Computed values

When unstrained WO3 (P21/c) is measured, the electron mass is 0.9 m_e (298 K, approximate value). Calculations on α-WO$_{3}$ [P4/nmm, no. 129] (ε$_{biax}$ = -1.5% in the (001) plane) with DFT (PBEsol) (remark: doubtful) yield an electron band mass of 0.25 mₑ.

Calculations on ordered W$_{0.5}$Mo$_{0.5}$Se$_{1.75}$Te$_{0.25}$ [Pm, no. 6] (ε$_{biax}$ = -1.5% in the (100) plane) with GFN1-xTB (tight binding) (remark: doubtful: it relaxed to a cell whose proportions differ from the given one's by over 8%) yield an electron band mass of 0.69 mₑ.